Simulation summary

When NiZn2Cu5 in Pmmm is calculated with DFT (PBEsol), the density of states within about 0.2 eV of the Fermi level is 0.369 states/eV per atom. We ran hybrid DFT (HSE06) on KNaSrCaBr6 in #146 and found that its volume is 35.5 Å³ per atom. We ran r²SCAN+SOC on C10H10Br2N2Pd in #12 (remark: doubtful: it includes the strain energy of another functional's geometry) and found that its formation energy is -0.15 eV per atom. We ran AM05 on ZrHf2Al4 in I4/mmm and found that its volume is 18.6 Å³ per atom. When HfTiP in #189 is calculated with PET-OMAD-S (machine-learned potential), the volume is 15.7 Å³ per atom. We ran TPSSh on CdHg2S2Se in #36 and found that its computed band gap is 0.68 eV. When Cs2KGaF6 in Fm-3m (+3% uniaxial strain along [001]) is calculated with DFT (PBEsol), the mean electron effective mass is 0.48 electron masses. When AgSbF4 in #123 is calculated with DFT (PBEsol), the hole mass (harmonic mean over directions) is 1.648 m_e and the median energy of the optical transitions is 6.866 eV. We ran DFT (r2SCAN) on Na2ZnF4 in I4/mmm and found that its volume is 13.1 Å³ per atom. When FeRh2S4 in #2 (+2% uniaxial strain along [001], other dimensions held) is calculated with PET-OMat-S (machine-learned potential), the energy relative to the unstrained cell is 2.963 meV/atom and the uniaxial stress, positive in tension is 2.781 GPa. When Ba4Hf3TiO11 in #99 is calculated with DFT (PBEsol), the density of states within about 0.4 eV of the Fermi level is 0.285 states/eV per atom, the shear modulus (Hill average) is 87.42 GPa, the Young's modulus (Hill average) is 219.7 GPa, the Poisson's ratio (Hill average) is 0.256, the longitudinal speed of sound in a polycrystal is 5.859 km/s and the transverse speed of sound in a polycrystal is 3.353 km/s. We ran PET-MAD-S 1.6 (machine-learned potential) on AgCd5 in #140 (remark: without LO-TO splitting) and found that its highest zone-center phonon frequency is 188 cm⁻¹.